Simulation summary

C dangling bond with three Si neighbors and an added Cl atom near the 4H-SiC(0001)/Al₂O₃ interface, 1.0 Å from the Al₂O₃/4H-SiC(0001̄) C-face interface (interface 2), on the 4H-SiC side / TASK (remark: one site in one model; a metastable level in HSE06; a lower structure may be missing; includes a wider rearrangement of the stack; involves a charge that breaks a bond of the interface's own; the carrier is trapped on other atoms nearby; the same calculation in HSE06 missed its lab check) / position of the 0/-2 charge transition level relative to the valence-band maximum of 4H-SiC 0.37 eV / position of the -1/-2 charge transition level relative to the valence-band maximum of 4H-SiC 0.10 eV
Si on C's site near the interface of nitrided SiO2 on the polar faces of 4H-SiC, 0.7 Å into the 4H-SiC from interface 1, the Si face, (0001), of 4H-SiC against nitrided SiO2, at a site bonded to 4 Si / r²SCAN (remark: one site in one model; one charge is only metastable; includes a wider rearrangement of the stack; its rebonding leaves an atom further out short of a bond; not converged with the cell's size; the same calculation in HSE06 missed its lab check) / position of the +4/+2 charge transition level relative to the valence-band maximum of 4H-SiC -0.55 eV